With vdW-DF-cx, we obtain for InAl$_2$Zr$_6$N$_3$ in Cmcm, No. 63 (remark: doubtful: it includes the strain energy of another functional's geometry) a mixing enthalpy with respect to P63/mmc Zr$_2$InN and P63/mmc Zr$_2$AlN of 5.356 meV per atom.